Calculations on an O atom (bonded to 2 Si at 1.62 Å with an angle of 170°; 5.0 Å into the amorphous SiO2 from the interface) in a stack of SiO2 on 3C-SiC(001) with r2SCAN ΔSCF on HSE06 geometries (remark: atoms' shifts narrowly missed their lab check; one small model of the interface) yield a ΔBE(O 1s) vs. the amorphous SiO2 interior mean of 0.17 eV.
Calculations on an O atom (bonded to 2 Hf at 2.11 to 2.26 Å and 2 Zr at 2.20 to 2.32 Å; 2.7 Å from the defect's centre; 3.8 Å into the orthorhombic Hf0.5Zr0.5O2 from the electrode's outer plane that the polarization points towards) at an O vacancy (4.1 Å into the orthorhombic Hf0.5Zr0.5O2 from the electrode's outer plane that the polarization points towards) in a stack of orthorhombic Hf0.5Zr0.5O2 sandwiched between W(001) electrodes with LAK ΔSCF on r2SCAN geometries (remark: atoms' shifts narrowly missed their lab check; one small model of the interface) yield an O 1s binding energy shift with respect to the same atom without the defect of 0.03 eV.
Calculations on an O atom (in C6H17N2OZr; bonded to H and Zr, and to La of the surface; accepting an H bond from O) of the adsorbed product of the step O-Zr(NEtMe)3* + H2O → O-Zr(NEtMe)2(OH)* + HNEtMe (earlier: Zr(NEtMe)4 binds at O-H and loses NEtMe as HNEtMe) on hydroxylated hexagonal La2O3(0001) with a surface OH concentration of 10.0 × 10¹⁴ cm⁻² (surface concentration Γ = 0.83 nm⁻²) with HSE06 ΔSCF on r2SCAN+rVV10 geometries (remark: not checked against measurements; one of several forms of this termination; the surface is metastable, as it has a lower form; the product may have lower forms; a little less sure, as it converged slowly) yield a ΔEB(O 1s) relative to O bound to 2 H in H2O(g) of -4.87 eV.
Calculations on an O atom (neighbours Ga at 1.86 Å (which has 4 O), In at 2.17 Å (5 O), In at 2.22 Å (7 O), In at 2.41 Å (7 O)) in amorphous In-Ga mixed oxide with a molar In-to-Ga ratio of 2:1 (undefected host, quenched structure no. 4) with LAK ΔSCF on r2SCAN geometries (remark: not checked against measurements; a learned potential made the glass) yield a ΔEB(O 1s) with respect to the pristine-film O average of -0.07 eV.